Task: estimate the HISS+SOC result for the (11-20) surface of BaCu2In (R-3m) (6.7 Å film).
Answer: E_vac − EF 3.2 eV

Q: What does r2SCAN+D4+SOC give for the (10-10) face of ytterbium gold antimonide YbAuSb (P63mc, #186) (12.1 Å thin film) (remark: doubtful)?
A: The E_vac − EF is 4.3 eV.